DFT results

rev-vdW-DF2 run on ordered HfS0.6Se1.4 (space group Cm) finished: calculated Eg = 0.59 eV
vdW-DF run on Au2InGaO4 (space group C2/m) (remark: doubtful: it includes the strain energy of another functional's geometry) finished: formation enthalpy = -1.06 eV per atom
GGA-PBE run on 19H-carborundum (space group P3m1), under biaxial strain of +2.4% in the (0001) plane (remark: doubtful) finished: strain energy = 20.57 meV per atom
GGA-PBE run on PbB2SnO6 (space group R-3) finished: hole effective mass (harmonic mean over directions) = 1.931 m_0
GGA-PBE run on TiTaNbC3 (space group P3m1) finished: electronic density of states near the Fermi level (within about 0.4 eV) = 0.326 states/eV per atom, energy per atom referenced to the P-3m1-ordered phase with 33% unlike pairs = -0.644 meV per atom
GGA-PBEsol run on ordered Hf0.5Zr0.5Si0.5Ge0.5O4 (space group Imm2) finished: hole effective mass (harmonic mean over directions) = 1.616 m_0
SevenNet-0 (machine-learned potential) run on NaLiTa2O6 (space group P4/mmm) finished: average volume per atom = 12.5 Å3/atom
mBJ run on SnLa2TiO6 (space group R-3) finished: calculated smallest valence-to-conduction band gap at the same k-point = 1.516 eV